Q: What does r²SCAN+rVV10 give for the reaction Si-H* + GeBr4 → Si-GeBr3* + HBr (ligand exchange on a hydrogen-ended surface) on H:Si(100)-2×1 with both atoms of every dimer singly terminated (simulation box cross-sectional area: 1.18 nm2) (remark: its k-points omit Γ, so the gap may be too wide)?
A: The highest occupied level of the slab (before the step, relative to vacuum) is -5.26 eV, the lowest unoccupied level of the slab (before the step, relative to vacuum) is -3.56 eV and the highest occupied level of the slab (after the step, with any gaseous product gone, relative to vacuum) is -5.83 eV.

Q: What does r²SCAN+rVV10 give for the reaction O-W(NtBu)2(NMe2)* + H2O2 → O-W(NtBu)2(OOH)* + HNMe2 (co-reactant's ligand exchange; following O-H* + W(NtBu)2(NMe2)2 → O-W(NtBu)2(NMe2)* + HNMe2; the grafted W is bonded to one O of the surface) on (101) face of α-cristobalite (SiO2) bearing 4.9 single silanols (≡Si–OH) per square nanometre (simulation box cross-sectional area: 1.63 nm2)?
A: The highest occupied level of the slab (before the step, relative to vacuum) is -5.58 eV, the lowest unoccupied level of the slab (before the step, relative to vacuum) is -1.39 eV and the change in the cell's outward dipole (at the transition state, from the surface before the step) is 0.38 e Å.

Q: What does r²SCAN+rVV10 give for the etch step (*Ge)(*Si)GeF2 + F2(g) → (*Ge)GeF3 + *SiF (F2 breaking the Ge-Si back bond; once the site has reacted with 1 F2) on Si0.5Ge0.5(100)(2×1) with two F per dimer (one on each atom) (at the Ge initially bonded to F at 1.72 and 1.78 Å, Si at 2.40 Å and Ge at 2.43 Å, breaking its 2.40 Å bond, 1.22 nm² cell) (remark: its k-points omit Γ, so the gap may be too wide; one random arrangement of the alloy)?
A: The highest occupied level of the slab (before the step, relative to vacuum) is -7.05 eV and the lowest unoccupied level of the slab (before the step, relative to vacuum) is -5.56 eV.

Task: estimate the r²SCAN+rVV10 result for the reaction N-H* + SiH2(NMe2)2 → N-SiH2(NMe2)* + HNMe2 (first ligand exchange) on β-Si3N4(0001) with 6.0 NH2 and 6.0 NH per nm² (1.50 nm² cell).
Answer: highest occupied level of the slab (after the step, with any gaseous product gone, relative to vacuum) -4.49 eV, lowest unoccupied level of the slab (after the step, with any gaseous product gone, relative to vacuum) -0.68 eV and change in the cell's outward dipole (after the step, with any gaseous product gone, from the surface before the step) -0.20 e Å